Pd7AuP2 (I4/mmm); DFT (r2SCAN); DOS at EF with SOC 0.50 per eV per atom
Ti4Ir5Ga (P4/mmm); DFT (r2SCAN); DOS at EF with SOC 0.74 per eV per atom
Y3Pt4Al2 (C2/m); DFT (r2SCAN); DOS at EF with SOC 0.50 per eV per atom; SOC-corrected cohesive energy 5.66 eV/atom
Y3Ru2Tl (P4/mmm); DFT (r2SCAN); DOS at EF with SOC 0.51 per eV per atom
Li2CdSn (F-43m); DFT (r2SCAN); DOS at EF with SOC 0.05 per eV per atom
HfZr3C3N (R3m); DFT (r2SCAN); DOS at EF with SOC 0.14 per eV per atom; SOC-corrected cohesive energy 7.60 eV/atom
Sc2RuSnC (P4/mmm); DFT (r2SCAN); DOS at EF with SOC 0.51 per eV per atom
ThAs2 (P4/nmm); DFT (r2SCAN); DOS at EF with SOC 0.30 per eV per atom
PtTeSe (P3m1); r²SCAN+rVV10; DOS at EF with SOC 0.30 per eV per atom
HfAuZn11 (C2/m); DFT (r2SCAN); DOS at EF with SOC 0.21 per eV per atom
Mg5Pd2Sn2 (Cmce); DFT (r2SCAN); DOS at EF with SOC 0.41 per eV per atom
HfAgIn (Pmmn); DFT (r2SCAN); DOS at EF with SOC 0.60 per eV per atom